Calculated properties

1. substitutional Si on the Zr site in amorphous Ru50Zr50, avg. over sites: DFT (r2SCAN) (remark: not checked against measurements; a learned potential made the glass; only 1 site gave a value) E_f of the substitutional defect relative to bulk Si and bulk Zr 0.41 eV
2. substitutional H at a site 2.3 Å below the Pd(111) surface, H at the vacancy edge, cost of creating the vacancy included: RPBE on rescaled rev-vdW-DF2 geometries (remark: the same calculation in rev-vdW-DF2 missed its lab check on pure metals) substitutional formation energy of H on the Pd site relative to ½ H2(g) and bulk Pd 0.74 eV, ΔE_seg (this site minus the equivalent site at 4.5 Å depth) -0.14 eV